First-principles data

| Formula | Symmetry | Theory | Result |
|---|---|---|---|
| BiMg₂O₂(AsO₄) | Cmcm | r2SCAN shifted to the HSE06 gap + spin-orbit coupling | refractive index at long wavelengths 1.88; electronic permittivity 3.55; refractive index at 589 nm 1.92; birefringence at long wavelengths 0.089; birefringence at 589 nm 0.104; Abbe number 30 |
| BaBi₂Sb | P4/mmm | r2SCAN+rVV10 | colour CIELAB (L*) 88; colour CIELAB (a*) 1; colour CIELAB (b*) 6; colour CIELAB (C*) 6 |
| Sn2As2Se5 | P-3m1 | r2SCAN+rVV10 | electron mass (in the ab plane) 0.20 m_e; electron mass (along c) 0.95 m_e |
| Na3Ca2UO6 | C2/m | r2SCAN+U | magnetisation 0.070 T |
| V₃SeI₇ | P1 | r2SCAN+U+rVV10 | sizes of spin moments (with spin-orbit coupling, V) 1.99 μB; net spin moment (with spin-orbit coupling) 6.04 μB per formula unit |
| langasite-type La₃Zn₃Ge₂SbO₁₄ | - | r2SCAN | electrons per atom (filled shells, Ge 4s) 0.5; band centre from the valence band top (filled shells, Ge 4s) -6.95 eV; electrons per atom (filled shells, Ge 4p) 1.0; band centre from the valence band top (filled shells, Ge 4p) -4.08 eV; electrons per atom (filled shells, Sb 5s) 0.7; band centre from the valence band top (filled shells, Sb 5s) -7.50 eV |
| Ag₅Sb | P6̄2m | r2SCAN | resistivity times mean free path along worst axis 14.3 ×10⁻¹⁶ Ω m² |
| C₄H₄CdN₁₀ | Pbcn | r2SCAN+rVV10 | nearest neighbours (N–H) 1.01 Å; nearest neighbours (N–N) 1.29 Å; nearest neighbours (C–N) 1.34 Å; nearest neighbours (Cd–N) 2.28 Å |
| RbDy₂Ag₃Te₅ | Cmcm | r2SCAN+rVV10 | nearest neighbours (Ag–Te) 2.75 Å; nearest neighbours (Dy–Te) 3.07 Å; nearest neighbours (Rb–Te) 3.66 Å |
| Nb₁₄WIn | P4/mmm | r2SCAN | reflectance (450 nm) 54 %; reflectance (550 nm) 60 %; reflectance (633 nm) 67 %; reflectance (650 nm) 68 % |
| HfPd₆Al₅ | Immm | r2SCAN | states at Fermi level with spin-orbit coupling 0.36 per eV per atom |
| Sr₂P₂S₆·10H₂O | P1̄ | HSE06 | calculated band gap 4.55 eV |
| Nb₁₂AuAl₃ | Pmmm | r2SCAN | resistivity times mean free path along worst axis 15.2 ×10⁻¹⁶ Ω m² |
| MnC₆O₆N₂H₆S₂F₆ | P1̄ | r2SCAN+U+rVV10 | site moments (Mn) 4.28 μB |
| FeRuSb6 | C2/m | r2SCAN+rVV10 | electrons per atom (filled shells, Sb 5p) 3.3; band centre from the Fermi level (filled shells, Sb 5p) -2.82 eV |
| MoNi₄Ru | Cmcm | r2SCAN | states at the Fermi level per eV per atom of its element (Mo 4d) 0.59; states at the Fermi level per eV per atom of its element (Ni 3d) 0.61; states at the Fermi level per eV per atom of its element (Ru 4d) 0.95 |
| Mg₁₅Sn | P6̄m2 | r2SCAN | interband ε2 (3 eV) 3.3; interband ε2 (5 eV) 0.64 |
| Hf₆NiGe₂ | P6̄2m | r2SCAN | permittivity at 633 nm (ε1) -0.55; permittivity at 633 nm (ε2) 23 |
| SrLaNi₂Sb₂ | P3̄m1 | r2SCAN | interband ε2 (3 eV) 6.6; interband ε2 (5 eV) 9.1 |
| C₁₃H₁₄CuN₂O₆ | P1̄ | r2SCAN+rVV10 shifted to the HSE06 gap | calculated onset above band gap 0.00 eV; onset of direct absorption at 10 per μm 2.57 eV; direct absorption at 589 nm 0.00 per μm; efficiency of an ideal solar cell 0.5 μm thick by direct absorption 14.6 % |
| Rh₆AuIn₅ | Cmmm | r2SCAN | energy of formation -0.44 eV per atom |
| BaFePoO₆ | C2 | r2SCAN+U | electron mass (at 17° from the normal to the bc plane) 1.3 m_e; electron mass (along b) 3.0 m_e; electron mass (at 17° from c) 5.3 m_e |
| AgCu₃Mn₄O₁₂ | Im3̄ | r2SCAN+U | plasma frequency 1.45 eV; rms Fermi velocity 1.25 ×10⁵ m/s; resistivity times mean free path 30.7 ×10⁻¹⁶ Ω m²; spin polarisation of current 88 % |
| EuZrI₆ | C2/c | r2SCAN+rVV10 | magnetisation 0.24 T |